Relaxed structures from a DFT study of these cases:
- an O vacancy with added F near the interface of SiO2 on 4H-SiC(11-20)
- an O vacancy near the interface of SiO2 on 4H-SiC(11-20)

They can include metastable forms and reference structures, such as a clean host or a free molecule. Learned potentials proposed many of the starting structures, and made any amorphous part.

A periodic cell (C80FH4O57Si106, charge +1), relaxed in r2SCAN:
248
Lattice="10.6618 0 0 0 10.0772 0 0.455 0.5969 26.1351" pbc="T T T"
C 8.094 2.109 0.519
Si 2.799 0.159 0.609
C 2.817 2.076 0.58
C 6.409 9.515 0.604
Si 8.117 0.211 0.704
Si 4.561 5.184 0.701
C 4.54 7.074 0.655
C 10.038 7.218 0.732
Si 6.333 7.615 0.651
C 1.073 9.513 0.745
Si 1.012 2.631 0.75
Si 6.322 2.721 0.753
C 0.923 4.529 0.775
C 6.328 4.593 0.804
Si 9.91 5.348 0.77
Si 1.162 7.659 0.88
Si 9.011 2.725 2.126
Si 0.115 0.17 2.224
Si 5.442 0.15 2.154
Si 3.687 2.667 2.172
C 3.675 4.552 2.236
C 7.261 7.106 2.22
Si 3.713 7.711 2.24
Si 9.037 7.768 2.225
C 3.665 9.615 2.192
C 9.005 9.656 2.231
C 5.453 2.038 2.254
C 0.113 2.054 2.257
C 9.018 4.617 2.264
Si 1.9 5.161 2.278
Si 7.237 5.221 2.293
C 1.973 7.034 2.372
Si 2.797 0.168 3.745
C 2.788 2.059 3.741
C 8.126 2.087 3.722
C 6.349 9.615 3.725
Si 8.119 0.195 3.757
Si 1.006 2.679 3.787
Si 6.343 2.682 3.775
C 1.009 4.561 3.819
C 6.34 4.572 3.811
Si 4.567 5.2 3.773
Si 9.901 5.212 3.798
C 4.602 7.099 3.776
C 9.907 7.114 3.782
Si 1.029 7.718 3.823
Si 6.371 7.73 3.761
C 1.021 9.608 3.764
Si 0.128 0.17 5.309
Si 5.458 0.167 5.285
C 0.122 2.059 5.328
C 5.457 2.06 5.318
Si 3.678 2.685 5.288
Si 9.011 2.695 5.288
C 3.681 4.574 5.32
C 9.011 4.58 5.334
Si 1.906 5.205 5.336
Si 7.235 5.21 5.33
C 7.246 7.105 5.313
Si 3.694 7.724 5.309
Si 9.018 7.734 5.316
C 3.683 9.613 5.297
C 9.008 9.625 5.303
C 1.915 7.099 5.353
Si 2.794 0.169 6.84
Si 8.123 0.174 6.844
C 2.79 2.063 6.839
C 8.121 2.067 6.843
C 4.579 7.103 6.85
Si 6.354 7.729 6.847
C 6.348 9.617 6.837
Si 1.013 2.69 6.861
Si 6.345 2.69 6.852
C 1.017 4.577 6.879
C 6.347 4.577 6.871
Si 4.572 5.209 6.853
Si 9.905 5.213 6.861
C 9.908 7.108 6.86
Si 1.024 7.729 6.874
C 1.016 9.618 6.856
C 5.453 2.064 8.401
C 10.783 2.069 8.413
Si 3.676 2.691 8.376
Si 9.01 2.695 8.386
C 3.685 4.578 8.4
C 9.016 4.581 8.402
Si 1.91 5.213 8.409
Si 7.242 5.214 8.397
C 1.914 7.108 8.412
C 7.246 7.107 8.39
Si 3.691 7.728 8.384
Si 9.021 7.732 8.395
C 3.682 9.616 8.386
C 9.011 9.622 8.39
Si 5.457 10.246 8.382
Si 10.787 10.252 8.397
C 2.781 2.063 9.913
C 8.115 2.069 9.936
Si 6.343 2.695 9.934
C 6.355 4.579 9.946
Si 4.579 5.212 9.933
Si 9.913 5.217 9.932
C 4.587 7.103 9.917
C 9.918 7.11 9.935
Si 1.029 7.735 9.948
Si 6.363 7.73 9.925
C 1.011 9.628 9.943
C 6.345 9.62 9.929
Si 2.788 10.247 9.926
Si 8.121 10.25 9.928
Si 1.007 2.699 9.953
C 1.026 4.584 9.957
Si 3.66 2.692 11.435
Si 3.699 7.72 11.447
C 5.435 2.067 11.491
C 10.767 2.089 11.527
Si 8.998 2.703 11.469
C 3.693 4.572 11.478
C 9.032 4.586 11.474
Si 1.924 5.222 11.493
Si 7.258 5.213 11.472
C 1.925 7.115 11.486
C 7.277 7.107 11.46
Si 9.052 7.74 11.477
C 3.677 9.611 11.473
C 9.007 9.628 11.468
Si 5.443 10.249 11.467
Si 10.781 10.265 11.489
C 2.731 2.047 12.927
C 4.643 7.054 12.929
C 8.074 2.049 13.022
Si 6.33 2.698 13.011
C 6.371 4.569 13.039
Si 4.595 5.169 13.024
Si 9.949 5.245 12.996
C 9.952 7.127 13.026
Si 6.392 7.734 12.979
Si 1.073 7.759 13.048
C 0.996 9.634 13.026
C 6.316 9.628 13
Si 2.759 10.244 12.999
Si 8.098 10.229 13.01
Si 1.005 2.744 13.075
C 1.082 4.638 13.072
Si 3.535 2.623 14.448
Si 3.864 7.673 14.447
Si 8.972 2.748 14.471
C 9.041 4.624 14.502
Si 7.295 5.3 14.523
C 7.26 7.158 14.53
C 3.708 9.567 14.526
C 8.995 9.567 14.497
Si 10.713 10.226 14.546
C 5.345 2.021 14.631
C 10.719 2.049 14.607
C 3.726 4.505 14.616
Si 1.991 5.352 14.633
C 2.078 7.248 14.584
Si 9.025 7.708 14.563
Si 5.502 10.192 14.602
H 8.511 9.949 15.404
H 2.875 2.084 15.655
O 4.762 7.258 15.761
O 3.1 9.53 15.812
O 5.515 2.678 15.858
O 6.435 4.972 15.874
O 0.964 5.075 15.852
O 9.708 6.938 15.877
O 6.216 9.448 15.863
O 0.601 9.511 15.892
O 8.446 2.346 15.98
O 0.328 2.455 15.998
Si 4.973 4.299 16.034
Si 10.017 5.33 15.961
Si 6.302 7.798 16.03
Si 1.806 8.441 16.097
Si 9.672 2.809 16.982
O 9.589 4.429 17.24
O 4.339 4.559 17.46
O 6.92 7.43 17.464
O 1.802 7.693 17.468
O 9.672 2.057 18.36
Si 4.549 4.189 19.033
Si 7.086 8.116 18.959
O 10.949 8.693 18.996
O 8.427 8.987 19
O 3.455 7.83 19.125
O 5.807 9.06 19.129
O 4.035 2.692 19.238
Si 1.751 7.901 19.221
O 6.129 4.245 19.346
O 3.648 10.334 19.556
O 1.424 6.404 19.845
Si 4.361 8.929 19.843
Si 9.327 2.06 19.948
Si 9.752 9.162 19.932
O 3.749 5.173 19.982
Si 3.289 1.648 20.203
O 1.714 1.988 20.223
O 7.773 2.392 20.187
O 7.159 7.053 20.167
O 9.747 0.614 20.458
Si 6.883 3.648 20.655
F 1.899 8.741 20.675
O 10.166 3.164 20.765
Si 2.455 5.654 20.827
Si 1.001 2.939 21.316
O 7.739 4.828 21.331
O 9.658 8.357 21.334
O 4.632 8.595 21.41
O 1.727 4.362 21.471
Si 7.171 6.311 21.607
O 3.724 1.707 21.761
O 5.803 3.209 21.755
O 3.046 6.525 22.069
O 5.67 6.311 22.216
Si 4.413 7.327 22.381
Si 4.98 2.162 22.64
O 1.019 2.243 22.8
O 8.119 6.955 22.759
Si 8.987 8.319 22.783
O 5.885 0.887 22.99
O 7.991 9.542 23.145
Si 7.182 0.631 23.903
O 8.068 1.996 23.932
O 4.419 7.877 23.912
O 10.138 8.271 23.944
O 4.504 2.858 24.018
O 10.036 3.751 24.043
Si 0.852 3.102 24.149
O 2.204 4.008 24.356
O 7.58 4.539 24.433
Si 8.636 3.283 24.722
Si 3.631 3.651 25.096
Si 3.956 8.343 25.36
Si 10.296 8.961 25.379
O 6.473 10.46 25.383
O 4.314 5.075 25.524
Si 7.761 5.786 25.48
O 7.445 7.412 25.467
O 0.968 9.948 25.535
O 3.864 9.983 25.483
O 9.16 10.108 25.532
O 0.746 2.436 25.637
H 6.002 2.865 25.732
O 9.369 5.643 25.673
O 2.466 7.738 25.707
H 1.903 5.519 26.036

A periodic cell (C80FH4O57Si106, net moment 1 μB), relaxed in r2SCAN:
248
Lattice="10.6618 0 0 0 10.0772 0 0.455 0.5969 26.1351" pbc="T T T"
C 8.099 2.13 0.528
Si 2.802 0.174 0.615
C 2.822 2.099 0.586
C 6.415 9.537 0.625
Si 8.115 0.23 0.716
Si 4.566 5.215 0.725
C 4.551 7.101 0.66
C 10.048 7.238 0.731
Si 6.342 7.642 0.664
C 1.083 9.529 0.749
Si 1.017 2.648 0.766
Si 6.328 2.742 0.774
C 0.928 4.545 0.773
C 6.33 4.615 0.814
Si 9.916 5.369 0.776
Si 1.175 7.684 0.873
Si 9.019 2.743 2.134
Si 0.124 0.184 2.219
Si 5.446 0.165 2.165
Si 3.696 2.685 2.184
C 3.683 4.568 2.244
C 7.27 7.122 2.222
Si 3.716 7.73 2.245
Si 9.047 7.785 2.227
C 3.671 9.633 2.194
C 9.013 9.671 2.229
C 0.118 2.069 2.261
C 5.459 2.053 2.263
C 9.025 4.634 2.265
Si 1.909 5.177 2.282
Si 7.247 5.238 2.304
C 1.98 7.048 2.363
Si 2.8 0.179 3.745
C 2.793 2.071 3.741
C 8.133 2.099 3.721
C 6.356 9.627 3.727
Si 8.127 0.206 3.757
Si 1.012 2.691 3.791
Si 6.351 2.693 3.783
C 1.016 4.573 3.815
C 6.348 4.584 3.812
Si 4.577 5.211 3.781
Si 9.909 5.224 3.801
C 4.61 7.111 3.773
C 9.915 7.125 3.78
Si 1.036 7.73 3.817
Si 6.379 7.743 3.763
C 1.027 9.62 3.762
Si 0.134 0.175 5.306
Si 5.465 0.174 5.285
C 0.129 2.066 5.325
C 5.464 2.068 5.317
Si 3.685 2.691 5.291
Si 9.018 2.701 5.29
C 3.688 4.581 5.318
C 9.02 4.588 5.329
Si 1.914 5.211 5.335
Si 7.244 5.216 5.332
C 1.923 7.106 5.344
C 7.254 7.112 5.309
Si 3.7 7.732 5.305
Si 9.025 7.741 5.313
C 3.689 9.621 5.292
C 9.015 9.632 5.3
Si 2.801 0.171 6.835
Si 8.13 0.177 6.84
C 2.797 2.066 6.834
C 8.128 2.071 6.838
C 4.587 7.105 6.841
Si 6.362 7.732 6.842
C 1.022 9.62 6.85
C 6.354 9.62 6.833
Si 1.019 2.69 6.861
Si 6.351 2.691 6.853
C 1.025 4.579 6.871
C 6.355 4.58 6.866
Si 4.581 5.21 6.852
Si 9.912 5.214 6.859
C 9.916 7.11 6.852
Si 1.031 7.731 6.866
C 5.461 2.063 8.394
C 10.791 2.066 8.406
Si 3.683 2.686 8.374
Si 9.016 2.691 8.383
C 3.693 4.574 8.39
C 9.024 4.579 8.393
Si 1.918 5.208 8.402
Si 7.249 5.21 8.394
C 1.922 7.104 8.4
C 7.253 7.104 8.38
Si 3.698 7.725 8.375
Si 9.028 7.73 8.387
C 3.688 9.614 8.378
C 9.017 9.619 8.382
Si 5.464 10.246 8.377
Si 10.794 10.249 8.391
C 2.79 2.055 9.904
C 8.124 2.063 9.926
Si 1.016 2.688 9.95
Si 6.348 2.685 9.934
C 1.033 4.574 9.945
C 6.364 4.573 9.935
Si 4.588 5.202 9.924
Si 9.92 5.207 9.923
C 4.595 7.095 9.901
C 9.926 7.102 9.922
Si 1.036 7.727 9.934
Si 6.37 7.724 9.914
C 1.017 9.619 9.935
C 6.35 9.614 9.92
Si 2.795 10.239 9.918
Si 8.128 10.244 9.92
Si 3.671 2.675 11.432
C 7.285 7.098 11.443
Si 3.708 7.707 11.431
C 5.447 2.058 11.479
C 10.778 2.074 11.516
Si 9.007 2.687 11.463
C 3.701 4.556 11.461
C 9.04 4.574 11.459
Si 1.934 5.205 11.479
Si 7.263 5.201 11.464
C 1.933 7.099 11.465
Si 9.056 7.729 11.463
C 3.683 9.597 11.459
C 9.012 9.616 11.459
Si 5.448 10.243 11.458
Si 10.788 10.251 11.48
C 2.742 2.024 12.916
C 4.654 7.028 12.902
C 8.087 2.037 13.001
Si 6.334 2.679 13.025
C 6.383 4.559 13.021
Si 4.603 5.151 13.003
Si 9.956 5.224 12.976
C 9.959 7.106 13.009
Si 1.079 7.735 13.021
Si 6.391 7.726 12.956
C 1.004 9.611 13.017
C 6.313 9.618 12.991
Si 2.77 10.222 12.995
Si 8.093 10.216 12.995
Si 1.021 2.718 13.066
C 1.088 4.614 13.054
Si 3.565 2.59 14.437
Si 8.981 2.721 14.448
Si 3.864 7.666 14.405
C 9.045 4.6 14.483
Si 7.296 5.286 14.5
C 7.267 7.145 14.503
C 2.082 7.197 14.544
Si 9.026 7.691 14.538
C 3.723 9.513 14.491
C 8.995 9.547 14.479
Si 10.709 10.201 14.528
C 5.366 2.018 14.575
C 10.728 2.023 14.592
C 3.734 4.484 14.585
Si 1.998 5.316 14.606
Si 5.465 10.197 14.587
H 8.504 9.923 15.385
H 2.886 2.073 15.64
O 4.761 7.239 15.736
O 0.967 5.043 15.831
O 6.206 9.439 15.843
O 3.072 9.467 15.814
O 5.513 2.68 15.852
O 6.444 4.987 15.864
Si 10.022 5.301 15.926
O 9.709 6.912 15.86
O 0.574 9.444 15.878
O 8.456 2.327 15.966
O 0.343 2.422 15.995
Si 4.992 4.274 15.987
Si 6.3 7.789 15.982
Si 1.8 8.386 15.993
Si 9.688 2.789 16.95
O 9.604 4.41 17.225
O 4.328 4.547 17.403
O 6.948 7.428 17.421
O 1.703 7.578 17.378
O 9.688 2.037 18.339
Si 7.072 8.088 18.915
Si 4.586 4.53 19.003
Si 1.641 7.879 18.974
O 8.428 8.979 18.986
O 5.72 8.937 19.065
O 0.394 8.87 19.231
O 6.155 4.283 19.32
O 3.033 8.578 19.292
O 3.786 3.255 19.551
O 4.173 5.945 19.643
O 4.165 0.71 19.732
Si 9.328 2.12 19.912
O 1.447 6.553 19.88
Si 4.372 9.201 19.894
Si 9.685 9.23 19.988
O 7.784 2.464 20.15
O 7.197 7.075 20.155
O 1.742 1.894 20.293
Si 3.361 1.938 20.342
O 9.668 0.677 20.495
Si 6.882 3.694 20.641
O 10.21 3.219 20.693
Si 1.017 2.946 21.296
O 1.828 4.349 21.329
O 7.724 4.87 21.343
Si 1.735 5.958 21.361
O 9.606 8.413 21.367
O 4.537 8.683 21.416
Si 7.143 6.35 21.599
O 5.821 3.231 21.739
O 3.644 1.925 21.937
O 5.612 6.362 22.141
O 2.966 6.643 22.137
F 0.463 6.257 22.252
Si 4.377 7.387 22.372
Si 5.001 2.264 22.715
O 0.973 2.297 22.79
O 8.053 7.001 22.77
Si 8.938 8.351 22.826
O 5.859 0.944 23.014
O 7.943 9.579 23.152
Si 7.16 0.674 23.933
O 8.055 2.034 23.936
O 4.449 7.919 23.906
O 10.104 8.31 23.956
O 4.618 2.988 24.093
O 10.031 3.778 24.064
Si 0.847 3.132 24.162
O 2.226 4.012 24.325
O 7.581 4.57 24.44
Si 8.631 3.311 24.748
Si 3.636 3.701 25.133
Si 3.973 8.367 25.367
Si 10.294 8.996 25.396
O 6.461 10.49 25.401
Si 7.762 5.81 25.5
O 7.448 7.435 25.472
O 0.968 9.964 25.521
O 3.87 10.007 25.478
O 9.148 10.136 25.532
O 0.76 2.458 25.639
O 4.282 5.141 25.551
O 9.37 5.665 25.679
O 2.482 7.758 25.694
H 6.015 2.89 25.754
H 1.91 5.54 26.038

A periodic cell (C80FH4O57Si106, net moment 1 μB), relaxed in r2SCAN:
248
Lattice="10.6618 0 0 0 10.0772 0 0.455 0.5969 26.1351" pbc="T T T"
C 8.107 2.108 0.521
Si 2.813 0.16 0.61
C 2.833 2.08 0.578
C 6.428 9.513 0.618
Si 8.127 0.211 0.708
Si 1.028 2.635 0.75
Si 4.576 5.189 0.704
C 4.56 7.079 0.658
C 10.061 7.223 0.733
Si 6.351 7.618 0.656
Si 6.337 2.722 0.76
C 0.941 4.533 0.768
C 6.342 4.595 0.806
Si 9.928 5.354 0.765
C 1.095 9.516 0.752
Si 1.188 7.67 0.871
Si 9.027 2.729 2.121
Si 5.456 0.15 2.155
Si 0.133 0.174 2.215
Si 3.703 2.67 2.171
C 3.691 4.554 2.235
C 7.279 7.106 2.221
Si 3.727 7.714 2.238
Si 9.056 7.771 2.221
C 3.681 9.618 2.194
C 9.022 9.658 2.23
C 5.467 2.039 2.257
C 0.128 2.058 2.255
C 9.034 4.621 2.26
Si 1.918 5.165 2.273
Si 7.255 5.223 2.293
C 1.99 7.035 2.366
Si 2.808 0.169 3.739
C 2.8 2.062 3.737
C 8.14 2.09 3.718
C 6.364 9.617 3.726
Si 8.134 0.196 3.751
Si 1.018 2.682 3.782
Si 6.357 2.683 3.774
C 1.022 4.564 3.812
C 6.355 4.573 3.809
Si 4.583 5.201 3.771
Si 9.915 5.214 3.793
C 4.617 7.101 3.774
C 9.922 7.116 3.781
Si 1.042 7.721 3.813
Si 6.386 7.732 3.756
C 1.034 9.611 3.762
Si 0.139 0.17 5.3
Si 5.47 0.168 5.279
C 0.133 2.062 5.322
C 5.468 2.062 5.315
Si 3.689 2.686 5.283
Si 9.022 2.696 5.282
C 3.692 4.576 5.316
C 9.024 4.582 5.329
Si 1.918 5.206 5.329
Si 7.247 5.21 5.326
C 1.927 7.101 5.346
C 7.258 7.106 5.311
Si 3.705 7.726 5.301
Si 9.03 7.736 5.309
C 3.694 9.615 5.292
C 9.019 9.627 5.3
Si 2.804 0.17 6.831
Si 8.133 0.175 6.836
C 2.8 2.065 6.834
C 8.13 2.069 6.838
Si 6.354 2.69 6.849
Si 4.582 5.209 6.848
C 4.589 7.104 6.844
Si 6.364 7.73 6.839
C 1.025 9.619 6.85
C 6.356 9.618 6.835
Si 1.022 2.69 6.854
C 1.027 4.578 6.871
C 6.357 4.578 6.867
Si 9.914 5.213 6.855
C 9.918 7.109 6.855
Si 1.034 7.73 6.863
C 5.461 2.066 8.397
C 10.79 2.069 8.405
Si 3.683 2.69 8.37
Si 9.016 2.695 8.379
C 3.693 4.578 8.394
C 9.024 4.582 8.395
Si 1.917 5.212 8.4
Si 7.249 5.213 8.392
C 1.922 7.107 8.402
C 7.253 7.107 8.384
Si 3.699 7.728 8.374
Si 9.029 7.733 8.385
C 3.689 9.617 8.38
C 9.018 9.622 8.383
Si 5.465 10.247 8.376
Si 10.795 10.252 8.386
C 2.787 2.063 9.907
C 8.121 2.069 9.929
Si 1.012 2.697 9.944
Si 6.348 2.693 9.932
C 1.03 4.582 9.947
C 6.36 4.579 9.941
Si 4.585 5.21 9.927
Si 9.918 5.215 9.923
C 4.593 7.103 9.907
C 9.924 7.109 9.926
Si 1.035 7.734 9.931
Si 6.369 7.73 9.915
C 1.016 9.627 9.934
C 6.35 9.621 9.926
Si 2.794 10.246 9.916
Si 8.127 10.25 9.918
Si 3.665 2.691 11.43
Si 3.705 7.718 11.434
C 5.439 2.067 11.489
C 10.772 2.087 11.515
Si 9 2.699 11.463
C 3.696 4.571 11.472
C 9.034 4.584 11.465
Si 1.927 5.219 11.481
Si 7.259 5.212 11.466
C 1.931 7.112 11.466
C 7.281 7.107 11.45
Si 9.055 7.739 11.465
C 3.681 9.609 11.463
C 9.01 9.627 11.46
Si 5.446 10.25 11.462
Si 10.786 10.263 11.475
C 2.742 2.047 12.922
C 4.65 7.047 12.912
C 8.071 2.047 13.013
Si 6.327 2.7 13.016
C 6.37 4.568 13.032
Si 4.594 5.168 13.018
Si 9.947 5.24 12.984
C 9.956 7.122 13.013
Si 6.39 7.733 12.965
Si 1.076 7.755 13.017
C 1.004 9.631 13.012
C 6.312 9.63 13
Si 2.77 10.245 12.993
Si 8.092 10.226 12.997
Si 1.012 2.74 13.061
C 1.081 4.634 13.058
Si 3.535 2.632 14.449
Si 3.869 7.682 14.42
Si 8.976 2.741 14.456
C 9.034 4.617 14.492
Si 7.282 5.29 14.519
C 7.26 7.147 14.511
C 2.083 7.234 14.539
Si 9.021 7.702 14.543
C 3.722 9.552 14.506
C 8.991 9.56 14.478
Si 10.701 10.227 14.515
C 10.722 2.047 14.577
C 3.722 4.511 14.616
Si 1.986 5.347 14.613
Si 5.494 10.196 14.61
C 5.351 2.033 14.65
H 8.51 9.941 15.387
H 2.865 2.09 15.646
O 4.761 7.255 15.748
O 0.959 5.077 15.834
O 3.073 9.505 15.805
O 5.479 2.684 15.888
O 6.419 4.963 15.87
Si 10.013 5.321 15.942
O 9.703 6.931 15.863
O 6.219 9.434 15.862
O 0.576 9.498 15.866
O 8.463 2.334 15.971
O 0.348 2.454 15.968
Si 6.31 7.782 16.005
Si 1.785 8.428 15.991
Si 4.941 4.323 16.072
Si 9.704 2.797 16.956
O 9.598 4.416 17.226
O 1.667 7.612 17.343
O 6.976 7.379 17.415
O 4.292 4.636 17.479
O 9.755 2.025 18.324
Si 7.176 8.027 18.92
O 8.597 8.806 18.917
Si 1.687 7.803 18.97
Si 4.346 4.414 19.126
O 5.845 8.915 19.074
O 3.217 8.223 19.224
O 3.789 2.92 19.326
O 0.573 8.953 19.291
O 5.949 4.384 19.435
O 4.032 0.475 19.655
O 1.331 6.478 19.765
Si 9.294 2.105 19.882
Si 4.439 9.03 19.867
O 7.754 2.548 19.964
O 3.567 5.49 19.966
Si 9.791 9.19 19.971
O 7.247 7.031 20.172
O 1.682 1.659 20.322
Si 3.3 1.735 20.28
O 9.523 0.628 20.436
Si 6.828 3.703 20.605
O 10.208 3.117 20.729
Si 2.122 5.718 21.041
O 1.991 4.069 21.206
Si 1.031 2.803 21.289
O 7.745 4.81 21.326
O 9.707 8.398 21.364
O 4.653 8.592 21.401
Si 7.217 6.299 21.619
O 5.868 3.134 21.746
O 3.696 1.779 21.853
F 0.794 5.933 22.022
O 3.063 6.577 22.119
O 5.715 6.322 22.213
Si 4.442 7.316 22.384
Si 5.007 2.165 22.676
O 0.979 2.213 22.818
O 8.169 6.942 22.76
Si 9.02 8.312 22.807
O 5.88 0.86 23.012
O 7.999 9.523 23.154
Si 7.19 0.615 23.916
O 8.065 1.99 23.932
O 4.489 7.902 23.911
O 10.166 8.282 23.958
O 4.587 2.896 24.051
Si 0.853 3.11 24.143
O 10.034 3.752 24.052
O 2.232 3.985 24.323
O 7.587 4.539 24.437
Si 8.639 3.277 24.723
Si 3.649 3.659 25.096
Si 3.988 8.35 25.355
Si 10.32 8.977 25.39
O 6.483 10.451 25.393
O 4.314 5.091 25.531
Si 7.775 5.786 25.485
O 7.459 7.412 25.468
O 0.987 9.954 25.529
O 3.884 9.99 25.482
O 9.168 10.11 25.534
O 0.759 2.45 25.636
H 6.019 2.864 25.742
O 9.382 5.648 25.674
O 2.497 7.744 25.699
H 1.919 5.523 26.027

A periodic cell (C80FH4O57Si106, charge -1), relaxed in r2SCAN:
248
Lattice="10.6618 0 0 0 10.0772 0 0.455 0.5969 26.1351" pbc="T T T"
C 8.108 2.106 0.523
Si 2.814 0.156 0.615
C 2.833 2.077 0.581
C 6.43 9.51 0.621
Si 8.128 0.207 0.712
Si 4.578 5.186 0.709
C 4.562 7.075 0.66
C 10.064 7.22 0.733
Si 6.353 7.616 0.66
Si 1.028 2.632 0.754
Si 6.338 2.719 0.764
C 0.943 4.53 0.769
C 6.344 4.592 0.809
Si 9.93 5.352 0.77
C 1.096 9.513 0.755
Si 1.191 7.668 0.873
Si 9.029 2.726 2.126
Si 5.457 0.146 2.159
Si 0.135 0.171 2.217
Si 3.704 2.666 2.176
C 3.693 4.551 2.237
C 7.282 7.103 2.222
Si 3.729 7.71 2.242
Si 9.059 7.768 2.224
C 3.683 9.615 2.195
C 9.024 9.655 2.23
C 5.468 2.035 2.258
C 0.129 2.056 2.257
C 9.036 4.618 2.261
Si 1.92 5.161 2.277
Si 7.257 5.22 2.298
C 1.991 7.032 2.366
Si 2.809 0.166 3.743
C 2.801 2.058 3.738
C 8.141 2.087 3.718
C 6.365 9.614 3.726
Si 8.136 0.193 3.755
Si 1.019 2.679 3.787
Si 6.358 2.68 3.778
C 1.025 4.561 3.813
C 6.357 4.57 3.81
Si 4.585 5.197 3.776
Si 9.917 5.211 3.798
C 4.619 7.098 3.774
C 9.924 7.113 3.781
Si 1.044 7.718 3.816
Si 6.388 7.729 3.76
C 1.035 9.608 3.762
Si 0.141 0.167 5.305
Si 5.472 0.165 5.283
C 0.135 2.058 5.323
C 5.47 2.059 5.316
Si 3.691 2.682 5.289
Si 9.023 2.692 5.288
C 3.694 4.572 5.316
C 9.026 4.579 5.328
Si 1.919 5.202 5.334
Si 7.249 5.206 5.332
C 1.929 7.098 5.346
C 7.26 7.103 5.31
Si 3.707 7.723 5.305
Si 9.031 7.732 5.313
C 3.696 9.612 5.292
C 9.021 9.624 5.3
Si 2.805 0.167 6.836
Si 8.134 0.172 6.84
C 2.802 2.062 6.834
C 8.132 2.067 6.837
C 4.59 7.1 6.843
Si 6.365 7.727 6.843
C 1.027 9.616 6.85
C 6.357 9.615 6.834
Si 1.023 2.686 6.86
Si 6.354 2.686 6.856
C 1.029 4.574 6.87
C 6.359 4.575 6.867
Si 4.584 5.205 6.855
Si 9.915 5.209 6.86
C 9.919 7.106 6.854
Si 1.035 7.727 6.867
C 5.464 2.064 8.397
C 10.793 2.066 8.405
Si 3.685 2.685 8.379
Si 9.017 2.69 8.386
C 3.694 4.574 8.394
C 9.025 4.579 8.394
Si 1.919 5.207 8.406
Si 7.249 5.208 8.399
C 1.923 7.103 8.4
C 7.254 7.104 8.383
Si 3.7 7.724 8.378
Si 9.029 7.73 8.389
C 3.689 9.613 8.379
C 9.018 9.619 8.382
Si 5.466 10.245 8.38
Si 10.796 10.249 8.391
C 2.792 2.059 9.909
C 8.123 2.067 9.926
Si 6.347 2.688 9.947
C 1.032 4.578 9.946
C 6.362 4.577 9.94
Si 4.586 5.204 9.935
Si 9.918 5.21 9.928
C 4.593 7.099 9.905
C 9.924 7.105 9.924
Si 1.035 7.73 9.935
Si 6.369 7.728 9.919
C 1.016 9.622 9.932
C 6.349 9.619 9.923
Si 2.796 10.243 9.921
Si 8.127 10.248 9.922
Si 1.016 2.69 9.953
Si 3.671 2.682 11.446
C 7.28 7.107 11.447
Si 3.705 7.714 11.437
C 5.447 2.068 11.493
C 10.775 2.082 11.512
Si 9.004 2.693 11.469
C 3.697 4.565 11.472
C 9.034 4.581 11.461
Si 1.93 5.212 11.487
Si 7.255 5.209 11.476
C 1.93 7.106 11.463
Si 9.051 7.737 11.466
C 3.68 9.605 11.46
C 9.009 9.624 11.459
Si 5.445 10.253 11.466
Si 10.785 10.26 11.478
C 2.741 2.041 12.925
C 4.647 7.038 12.907
C 8.083 2.05 13
C 6.375 4.573 13.028
Si 4.593 5.159 13.028
Si 9.946 5.233 12.983
C 9.953 7.117 13.009
Si 1.074 7.746 13.02
Si 6.382 7.739 12.963
C 1.001 9.623 13.01
C 6.305 9.633 12.999
Si 2.768 10.238 12.998
Si 8.083 10.23 12.996
Si 1.022 2.729 13.065
Si 6.328 2.692 13.061
C 1.079 4.626 13.056
Si 8.975 2.735 14.448
Si 3.854 7.684 14.408
Si 3.566 2.602 14.463
C 9.029 4.613 14.488
Si 7.272 5.294 14.518
C 2.073 7.214 14.536
C 7.258 7.154 14.503
Si 9.016 7.701 14.538
C 3.723 9.527 14.488
C 8.987 9.558 14.472
Si 10.697 10.221 14.514
C 5.354 2.047 14.6
C 10.72 2.041 14.579
C 3.718 4.503 14.616
Si 1.991 5.333 14.616
Si 5.451 10.223 14.605
H 8.5 9.936 15.379
H 2.854 2.074 15.64
O 4.754 7.259 15.737
O 0.952 5.06 15.833
O 6.203 9.45 15.849
O 3.062 9.485 15.81
O 5.433 2.694 15.923
O 6.413 4.994 15.872
Si 10.009 5.315 15.932
O 9.696 6.926 15.859
O 0.565 9.479 15.863
O 8.457 2.331 15.966
O 0.345 2.441 15.978
Si 6.295 7.799 15.985
Si 1.784 8.415 15.978
Si 4.954 4.295 16.071
Si 9.697 2.796 16.945
O 9.592 4.415 17.224
O 1.655 7.606 17.341
O 6.965 7.407 17.405
O 4.306 4.666 17.48
O 9.739 2.033 18.324
Si 7.175 8.04 18.905
O 8.597 8.819 18.918
Si 1.687 7.807 18.957
Si 4.346 4.429 19.111
O 5.85 8.931 19.092
O 3.216 8.23 19.22
O 3.786 2.936 19.326
O 0.577 8.96 19.292
O 5.945 4.391 19.451
O 4.029 0.485 19.656
O 1.333 6.489 19.77
Si 9.291 2.111 19.88
Si 4.435 9.04 19.864
O 7.749 2.547 19.984
O 3.566 5.494 19.971
Si 9.794 9.2 19.966
O 7.254 7.037 20.157
O 1.683 1.667 20.324
Si 3.301 1.748 20.275
O 9.528 0.637 20.439
Si 6.826 3.71 20.613
O 10.205 3.123 20.729
Si 2.127 5.725 21.038
O 1.987 4.076 21.212
Si 1.029 2.81 21.288
O 7.748 4.819 21.327
O 9.712 8.408 21.363
O 4.637 8.605 21.404
Si 7.22 6.31 21.604
O 3.699 1.791 21.849
O 5.875 3.148 21.768
F 0.799 5.942 22.025
O 3.066 6.578 22.126
O 5.719 6.338 22.203
Si 4.441 7.325 22.382
Si 5.008 2.169 22.678
O 0.978 2.216 22.818
O 8.17 6.951 22.751
Si 9.022 8.318 22.803
O 5.879 0.862 23.012
O 8 9.528 23.153
Si 7.19 0.616 23.918
O 8.065 1.991 23.934
O 4.493 7.904 23.913
O 10.165 8.283 23.958
O 4.584 2.889 24.059
Si 0.855 3.109 24.145
O 10.036 3.751 24.057
O 2.233 3.984 24.326
O 7.59 4.539 24.44
Si 8.64 3.276 24.73
Si 3.649 3.655 25.103
Si 3.991 8.348 25.358
Si 10.322 8.976 25.392
O 6.484 10.448 25.392
O 4.317 5.087 25.534
Si 7.777 5.784 25.49
O 7.46 7.409 25.47
O 0.988 9.95 25.528
O 3.886 9.988 25.484
O 9.168 10.107 25.535
O 0.762 2.448 25.637
H 6.022 2.864 25.745
O 9.384 5.646 25.676
O 2.5 7.742 25.699
H 1.92 5.52 26.029
